antiferrodistortive strontium titanate, nearest-neighbor V_O–H_i pair, +1 charge state, slightly distorted from C2v to Cs
functional: RPBE at r²SCAN's lattice
remark: the perfect host has unstable modes in r2SCAN; the H fills the vacancy
mean distance from H to 2 Ti neighbours (for the defect's H, 70-site cell, one k-point): 2.045 Å